Computed values

Compound	Symmetry	Case	Theory	Remark	Result
orthorhombic SrAg2GaSn	Imm2	-	GGA-PBEsol	without LO-TO splitting	highest zone-center phonon frequency 205 cm-1
rhombohedral Sc3S2(11-20) surface	R-3m	7.1 Å film	HISS	doubtful: it includes the strain energy of another functional's geometry	surface energy 1.23 J/m2
SrMgPdSi2	I-4m2	(100) surface, 6.3 Å film	HSE	doubtful: it includes the strain energy of another functional's geometry	surface energy 1.12 J/m2
trigonal In3Ga3As2Sb4	P3m1	neutral As-on-In antisite (site 3 of 3), 36-atom cell, from the pure elements	r²SCAN	-	formation energy 1.89 eV
Ag2SiTe3	Cmc21	-	PET-OMat-S (machine-learned potential)	-	lowest optical phonon at the zone centre (negative if imaginary) 20.37 cm⁻¹
hexagonal Au2SnBi(11-20) surface	P-6m2	8.9 Å film	HSE	-	work function 4.39 eV
hexagonal Yb7Au3	P63mc	neutral missing Yb atom (site 3 of 3), 40-atom cell, Au-rich	GGA-PBEsol	-	formation energy 0.61 eV
CaB2N4H16	C2/m	neutral B-on-N antisite, 69-atom cell, from the pure elements	SCAN+rVV10	doubtful: it includes the strain energy of another functional's geometry	formation energy 0.20 eV
GaAl2P2Sb	Cm	(010) surface, 10.0 Å film	r²SCAN	-	ionization energy 5.52 eV
rhombohedral Li2SeI6	R-3	freestanding sheet, 1 layer	r2SCAN+D3(BJ)	-	ionization energy 6.61 eV
tetragonal Al3AsSb2(100) surface	I-4m2	10.6 Å film	HISS	-	calculated smallest direct gap 1.758 eV
tetragonal ordered CoPtNi2Si0.5Ge1.5	I4mm	-	SOGGA	-	density of states within about 0.4 eV of the Fermi level 0.781 states/eV per atom
tetragonal FeNi2(110) surface	I4/mmm	5.2 Å film	r2SCAN+rVV10	-	work function 4.80 eV
CaLaPd4Ga2	-	(11-20) film, about 9 Å thick	HSE	-	calculated band gap 0.00 eV
tetragonal Pd5Cu4(101) surface	I4/mmm	13.4 Å film	HSE	-	calculated band gap 0.00 eV
rhombohedral ordered W0.5Mo0.5S0.5Se1.5	R3m	As-for-S substitution, 1 in 4	HSE06+D3(BJ)	-	calculated widest gap near the Fermi level 0.790 eV; calculated gap between filled and empty levels 0.000 eV